First-principles data

DFT (PBEsol) run on α-cristobalite SiO2(101) surface with 4.9 single silanol groups per nm², band of the rock of CH3 bonded to C (mixed with the C-C stretch of CH3 bonded to C; rock of CH2 bonded to C and N; the 2nd highest in wavenumber of 7 such; 6 modes per cell) at the reacting site after the step O-H* + Hf(NEt2)4 → O-Hf(NEt2)3* + HNEt2, cell area 1.6 nm² (remark: not checked against measurements; the product may have lower forms; rough, from few k-points) finished: IR intensity per cell summed over both in-plane directions = 77 km/mol